At the DFT-LDA level, neutral interstitial Cu in La3SO3 (#148) (cell size N_atoms = 28) (remark: doubtful) shows a total spin moment per cell of 0.000 Bohr magnetons and a largest on-site spin moment of 0.000 Bohr magnetons.

According to DFT (PBEsol), Ti substituting for Ta (5-fold site) in KTaO3 (C2/m) (25% Ti) has a total spin moment per cell of 1 Bohr magnetons and a largest on-site spin moment of 0.212 Bohr magnetons.